Compound & Symmetry & System & expt. & Functional & Remark & Calculated band gap [eV] \\
\hline
hexagonal Ag1 Au1 (11$\bar{2}$0) & P$\bar{6}$m2 & thickness t = 8.6 Å & - & WC & - & 0.00 \\
rhombohedral Na1 S2 Tb1 & R$\bar{3}$m & - & - & HSE06 & doubtful: the k-points may have missed a band edge, or a crossing of bands & 3.08 \\
tetragonal Ag1 Cu1 (001) & P4/nmm & thickness t = 14.0 Å & - & PBEsol & - & 0.00 \\
Au4Ag2Cd2Sn & C2/m & - & - & HSE06 & - & 0.00 \\
monoclinic Nb1 O4 Rh1 (001) & P2/c & thickness t = 7.7 Å & - & HISS & - & 2.57 \\
CuPtSb & Cmce & - & - & vdW-DF3-opt2 & - & 0.00 \\
monoclinic Cd2 O6 W1 Zn1 & P2$_1$/c & - & - & HLE16 & - & 2.76 \\
orthorhombic C1 Cr3 N1 (110) & Cmcm & thickness t = 7.9 Å & - & HISS & - & 0.00 \\
TiV2Ru & F-43m & (110) surface, 4.2 Å film & - & r2SCAN & - & 0.00 \\
ZrP2O6F2 & P-3m1 & sheet, 3 layers & - & vdW-DF2 & - & 3.84 \\
monoclinic Au4 Cs6 K1 P4 Rb1 & Cm & - & - & HSE06 & - & 1.37 \\
orthorhombic Hg1 Se1 & Pnma & - & Hg1 Se1 (F-43m): band gap = 0.0 eV (zero-gap material) & r2SCAN+D3(BJ) & - & 1.19 \\
cubic Be3 Cd1 S4 & P$\bar{4}$3m & - & - & SCAN0 & - & 5.13 \\
tetragonal C5 Ta1 Ti4 (001) & I4/m & thickness t = 6.5 Å & - & HSE06 & - & 0.00 \\
orthorhombic Ge1 O7 Sc2 Si1 & Imma & - & - & vdW-DF2 & - & 3.51 \\
monoclinic Mo5 V2 (001) & C2/m & thickness t = 6.8 Å & - & HSE06 & - & 0.00 \\
Tl4SSe & C2/m & (010) surface, 4.4 Å film & - & PBEsol & - & 0.91 \\
hexagonal Se1 Ti1 (11$\bar{2}$0) & P$\bar{6}$m2 & thickness t = 10.1 Å & - & HISS & - & 0.00 \\
monoclinic Cu2 Pt1 Ti1 & P2$_1$/m & - & - & BLYP & - & 0.00 \\
Al8 W3 & - & film, in (100) orientation,, t$_{film}$ ≈ 13 Å, surface ∥ parent {320}_tet & - & HSE06 & - & 0.00 \\
monoclinic S6 Se2 Sn1 W1 Zr2 & Cm & - & - & LDA & - & 0.00 \\
CoCrP2 & Pmc21 & - & - & WC & - & 0.00 \\
hexagonal Al1 C2 Ru1 Zr4 (11$\bar{2}$0) & P$\bar{6}$m2 & thickness t = 6.5 Å & - & HSE06 & - & 0.00 \\
tetragonal As1 Ge1 Te2 Zr2 & P$\bar{4}$m2 & - & - & LDA & - & 0.00 \\
orthorhombic Al3 Pt1 Ta1 Ti1 & Amm2 & - & - & HISS & - & 0.00 \\
Ga1 Y3 Zn2 & - & film, in (110) orientation,, thickness of about 8 Å, with substitution of the outermost Ga by In & - & HSE06 & - & 0.00 \\
tetragonal Ca3 Cu1 N2 O1 (110) & P4/mmm & thickness t = 7.4 Å & - & HISS & - & 0.00 \\
tetragonal Ag1 Pd5 Zn4 (101) & P4/mmm & thickness t = 11.4 Å & - & HSE06 & - & 0.00 \\
MoRuAl & I4mm & (110) surface, 4.2 Å film & - & LDA & - & 0.00 \\
orthorhombic As2 Bi1 Li12 P1 & Imm2 & - & - & r2SCAN & - & 0.69 \\
tetragonal Ge1 Ni1 Zr4 (100) & I422 & thickness t = 9.7 Å & - & HSE06 & - & 0.00 \\
tetragonal Al2 Au1 Sc3 & P4/mmm & - & - & HSE06 & - & 0.00 \\